{"formula": "C8H12CdN8O4", "sg": "P21/c", "xc": "r²SCAN+rVV10", "average electron effective mass [m_e]": 4.10}
{"formula": "InPO₄·H₂O", "sg": "P1̄", "xc": "r²SCAN", "average electron effective mass [m_e]": 0.47}
{"formula": "BaNb₂O₁₁P₂", "sg": "R3̄c", "xc": "r²SCAN", "average electron effective mass [m_e]": 3.10}
{"formula": "SrPdS₂O₈", "sg": "R3̄", "xc": "r²SCAN", "average electron effective mass [m_e]": 22.00}
{"formula": "AgInH₂P₂O₈", "sg": "P2₁/c", "xc": "r²SCAN", "average electron effective mass [m_e]": 0.49}
{"formula": "Sc2IBr3", "sg": "C2/m", "xc": "r²SCAN+rVV10", "average electron effective mass [m_e]": 3.10}
{"formula": "TlNaS₂O₇", "sg": "P1̄", "xc": "r²SCAN", "average electron effective mass [m_e]": 0.82}
{"formula": "Co2As2O7", "sg": "P1", "xc": "r²SCAN+U", "average electron effective mass [m_e]": 0.39}
{"formula": "C9H11NOS", "sg": "P-1", "xc": "r²SCAN+rVV10", "average electron effective mass [m_e]": 6.80}
{"formula": "Tl2PbRh2O6", "sg": "C2/m", "xc": "r²SCAN", "average electron effective mass [m_e]": 0.56}
{"formula": "Ga₃Ag₃SiSe₈", "sg": "P4̄", "xc": "r²SCAN+rVV10", "average electron effective mass [m_e]": 0.17}
{"formula": "MnInTiTe3", "sg": "P21/m", "xc": "r²SCAN+rVV10", "average electron effective mass [m_e]": 1.30}